GeSi (Iba2) was studied in hybrid DFT (HSE06), where its volume per atom equals 19.5 A^3/atom.
Ba₂O₃Sr (Immm) was studied in hybrid DFT (HSE06), where its calculated minimum vertical band gap equals 3.557 eV.
C₄Ti₄V₃W (R3m) was studied in hybrid DFT (HSE06), where its volume per atom equals 11.9 A^3/atom.
Within hybrid DFT (HSE06), AlO₄V (Fd-3m) is found to have a ΔH_f of -2.54 eV/atom.
Within DFT (r2SCAN), AlBaCaCu (R3m) (on the lattice of BaCaCuGa) is found to have a nearest-neighbor distance averaged over all atoms of 2.897 Å and an average Al-site bond length (3 nearest neighbors) of 2.532 Å.
Within AM05, Mo₄Ta (I4/m) is found to have a calculated band-gap energy of 0.00 eV.
Within DFT (r2SCAN), Y2AlN3 (Immm) (+2.4% biaxial strain in the (010) plane, other dimensions held) is found to have a lowest zone-center optical phonon frequency (negative if imaginary) of -293.3 cm^-1, an average electronic part of the relative permittivity of 7.685 and a long-wavelength refractive index n_∞ averaged over polarisation directions of 2.772.
Within DFT (LDA), CsRb3Se2 (P-4m2) is found to have a calculated band-gap energy of 1.45 eV.
Within PET-OMAD-S (machine-learned potential), O₄SbSc (P2₁/c) (remark: without LO-TO splitting) is found to have a highest phonon wavenumber at q = 0 (without LO–TO splitting) of 737 cm^-1.
NiPtPd8Bi2 (C2/m) (at 1.5 GPa) was studied in DFT (PBEsol), where its volume per atom equals 15.6 A^3/atom.
Within hybrid DFT (HSE06), InAlSb2 (P-4m2) is found to have a calculated band-gap energy of 1.19 eV.
CdSeSn₂Te₂ (C2) was studied in DFT (PBEsol), where its electronic density of states near the Fermi level (within about 0.4 eV) equals 0.212 states/eV per atom.
Within DFT (r2SCAN), Pt2Pd (I4/mmm) is found to have an intrinsic resistivity at 300 K of 10.9 μΩ-cm.
Within AM05, SnTi₂Zn (P4/mmm) (on the lattice of Ti2ZnAl) is found to have an electronic density of states near the Fermi level (within about 0.2 eV) of 0.855 states/eV per atom and an avg. Fermi velocity v_F of 3.101 10⁵ m/s.
NTiW (Imma) was studied in DFT (r2SCAN), where its volume per atom equals 12.0 A^3/atom.
Within SevenNet-l3i5 (machine-learned potential), CdGaNi₂ (P4/mmm) is found to have a ΔH_f of -0.23 eV/atom.
Within DD-PBE0, beta-BaO₈P₂Zr is found to have a calculated band-gap energy of 7.39 eV.
C₃GeSi₄ (P-43m) (-3% biaxial strain in the (001) plane) was studied in DFT (LDA), where its total energy per atom referenced to zero strain equals 23.25 meV/atom and its average in-plane stress (tensile positive) equals -10.55 GPa.
Within hybrid DFT (HSE06), Bi₂CaMgRb₂ (P-4m2) (remark: doubtful: it includes the strain energy of another functional's geometry) is found to have a ΔH_f of -0.69 eV/atom.
Within HSEsol+SOC, AlGaSb₅Y₃ (R3m) is found to have a calculated minimum vertical band gap of 0.556 eV.
Within DFT (r2SCAN), BGa₃P₄ (P-4m2) (+2.25% biaxial strain in the (001) plane) (remark: without LO-TO splitting) is found to have a highest phonon wavenumber at q = 0 (without LO–TO splitting) of 629 cm^-1.
Within DFT (PBEsol), GaInLi₂Te₄ (I-42m) is found to have a C13 of 21.75 GPa, a C33 of 36.50 GPa, a C44 of 11.01 GPa, a ν_VRH of 0.329, an aggregate compressional wave velocity V_P of 3.042 km/s and a transverse wave speed c_T in a polycrystalline solid of 1.537 km/s.
Cd₂HgTe₄Zn (I-4) was studied in PET-MAD-S 1.6 (machine-learned potential) (remark: without LO-TO splitting), where its highest phonon wavenumber at q = 0 (without LO–TO splitting) equals 170 cm^-1.
Within PET-MAD-S 1.6 (machine-learned potential), MoPt3Cu2 (P4/mmm) is found to have an incompressibility of 200 GPa.
I₅LiNaRb₃ (Imm2) was studied in PET-OMat-S (machine-learned potential), where its highest phonon frequency at q = 0 for the cell used in the calculation equals 265.6 cm^-1 and its mixing energy relative to Rb₃Li₂I₅ and Rb₃Na₂I₅ in the Immm structure equals 5.621 meV/atom.
AuGa4AlSb6 (P3m1) was studied in DFT (r2SCAN), where its lowest zone-center optical phonon frequency (negative if imaginary) equals 23.23 cm^-1.
Within rVV10, Cu₂In₂SbSn (P-4m2) is found to have a ΔH_f of 0.04 eV/atom.
Within hybrid DFT (HSE06), Cd₂O₆SbY (R3) is found to have a calculated minimum vertical band gap of 3.502 eV.
La₃S₆Y (P3m1) was studied in MACE-MPA-0 (machine-learned potential), where its volume per atom equals 26.2 A^3/atom.
MgO₃Pd (P6₃22) was studied in DFT (PBEsol), where its volume per atom equals 11.1 A^3/atom.
MoRu7 (P-6m2) was studied in optB86b-vdW, where its calculated band-gap energy equals 0.00 eV.
Sc2AlIn (Fm-3m) was studied in MS0, where its volume per atom equals 21.0 A^3/atom.